## Sr₆Si₂ON (Fm3̄m, #225)
r2SCAN+rVV10 results
bare Drude plasma energy: 2.30 eV
lowest plasmon frequency: 5.71 eV
α_s (opaque sample): 72 %
VLT (10 nm film): 60 %
average interband dielectric loss factor ε″ over the 800–2500 nm band: 2.9

## MgMn2RuC (P4/mmm)
DFT (r2SCAN) results
bare Drude plasma energy: 3.57 eV
minimum unscreened ħω_p over polarizations: 3.40 eV
lowest plasmon frequency: 15.32 eV
α_s (opaque sample): 48 %
VLT (10 nm film): 28 %
bandwidth of hyperbolic dispersion: 0.00 eV

## La6CoRh2Ir (R3)
DFT (r2SCAN) results
bare Drude plasma energy: 2.44 eV
minimum unscreened ħω_p over polarizations: 2.32 eV
lowest plasmon frequency: 9.80 eV
α_s (opaque sample): 45 %
VLT (10 nm film): 24 %
bandwidth of hyperbolic dispersion: 0.00 eV

## Ag6RhF8 (R-3m)
DFT (r2SCAN) results
bare Drude plasma energy: 1.69 eV
minimum unscreened ħω_p over polarizations: 1.41 eV
lowest plasmon frequency: 1.05 eV
interband transition threshold: 0.45 eV
width of the transparency window above the plasmon: 0.48 eV
α_s (opaque sample): 83 %

## YNi4Ga (P-6m2)
DFT (r2SCAN) results
bare Drude plasma energy: 3.46 eV
minimum unscreened ħω_p over polarizations: 2.74 eV
lowest plasmon frequency: 14.45 eV
quasi-static Q_LSPR (−ε_1/ε_2) at 633 nm: 0.47
α_s (opaque sample): 36 %
VLT (10 nm film): 27 %

## Rh₆NbZr (P6₃/mmc, #194)
DFT (r2SCAN) results
bare Drude plasma energy: 4.91 eV
minimum unscreened ħω_p over polarizations: 4.86 eV
lowest plasmon frequency: 10.15 eV
α_s (opaque sample): 37 %
VLT (10 nm film): 12 %
bandwidth of hyperbolic dispersion: 0.00 eV

## SnRh₂As (P2₁/m, #11)
DFT (r2SCAN) results
bare Drude plasma energy: 3.54 eV
minimum unscreened ħω_p over polarizations: 2.50 eV
lowest plasmon frequency: 19.04 eV
α_s (opaque sample): 47 %
VLT (10 nm film): 23 %
bandwidth of hyperbolic dispersion: 0.00 eV

## Mg₄La₃Sr (Pmmm, #47)
DFT (r2SCAN) results
bare Drude plasma energy: 2.41 eV
minimum unscreened ħω_p over polarizations: 2.24 eV
lowest plasmon frequency: 10.14 eV
quasi-static Q_LSPR (−ε_1/ε_2) at 633 nm: 0.40
α_s (opaque sample): 40 %
VLT (10 nm film): 31 %

## Ga₈Rh₂Co₃ (Cmmm, #65)
DFT (r2SCAN) results
bare Drude plasma energy: 4.50 eV
minimum unscreened ħω_p over polarizations: 3.45 eV
lowest plasmon frequency: 15.88 eV
quasi-static Q_LSPR (−ε_1/ε_2) at 633 nm: 0.34
α_s (opaque sample): 40 %
VLT (10 nm film): 32 %

## ZnIrNiFe (I4̄m2, #119)
DFT (r2SCAN) results
bare Drude plasma energy: 5.46 eV
minimum unscreened ħω_p over polarizations: 4.50 eV
lowest plasmon frequency: 14.03 eV
α_s (opaque sample): 39 %
VLT (10 nm film): 15 %
bandwidth of hyperbolic dispersion: 0.00 eV

## SnPd₆Ti (P4/mmm, #123)
DFT (r2SCAN) results
bare Drude plasma energy: 2.92 eV
minimum unscreened ħω_p over polarizations: 2.85 eV
α_s (opaque sample): 36 %
VLT (10 nm film): 11 %
bandwidth of hyperbolic dispersion: 0.00 eV
average interband dielectric loss factor ε″ over the 800–2500 nm band: 44

## ZnRh₄Mg₅ (P4/mmm, #123)
DFT (r2SCAN) results
bare Drude plasma energy: 5.63 eV
minimum unscreened ħω_p over polarizations: 5.06 eV
lowest plasmon frequency: 14.99 eV
quasi-static Q_LSPR (−ε_1/ε_2) at 633 nm: 0.77
α_s (opaque sample): 30 %
VLT (10 nm film): 31 %

## LaAl2 (P63/mmc)
DFT (r2SCAN) results
bare Drude plasma energy: 3.57 eV
minimum unscreened ħω_p over polarizations: 3.43 eV
lowest plasmon frequency: 13.03 eV
quasi-static Q_LSPR (−ε_1/ε_2) at 633 nm: 0.14
α_s (opaque sample): 36 %
VLT (10 nm film): 15 %

## Ni₃Co (P6₃/mmc, #194)
DFT (r2SCAN) results
bare Drude plasma energy: 6.69 eV
minimum unscreened ħω_p over polarizations: 6.55 eV
quasi-static Q_LSPR (−ε_1/ε_2) at 633 nm: 0.60
α_s (opaque sample): 27 %
VLT (10 nm film): 16 %
bandwidth of hyperbolic dispersion: 0.00 eV

## ZnCa₂Ge₃ (P6₃/mmc, #194)
DFT (r2SCAN) results
bare Drude plasma energy: 1.55 eV
minimum unscreened ħω_p over polarizations: 0.98 eV
lowest plasmon frequency: 14.19 eV
α_s (opaque sample): 52 %
VLT (10 nm film): 18 %
bandwidth of hyperbolic dispersion: 0.00 eV

## HgNa₃Cs (P2₁/m, #11)
DFT (r2SCAN) results
bare Drude plasma energy: 2.58 eV
minimum unscreened ħω_p over polarizations: 1.97 eV
lowest plasmon frequency: 4.46 eV
width of the transparency window above the plasmon: 8.32 eV
quasi-static Q_LSPR (−ε_1/ε_2) at 633 nm: 1.5
α_s (opaque sample): 30 %